With r2SCAN+rVV10, we obtain for double perovskite NaLaFeWO6 a D(E) averaged from about 0.4 eV below to about 0.4 eV above E_F of 0.144 states/eV per atom, a spin polarization near E_F of -99.88 % and a maximum local spin moment of 3.602 μ_B. With r2SCAN meta-GGA, we obtain for NbTa4Mo (No. 2) a cell parameter a of 4.613 Å, a unit-cell edge length b of 5.434 Å, a c lattice constant of 5.442 Å, a mass density of 14.34 g/cm^3, a mean nearest-neighbour distance of 2.782 Å and a mean Nb–neighbor distance (8 nearest neighbors) of 2.842 Å.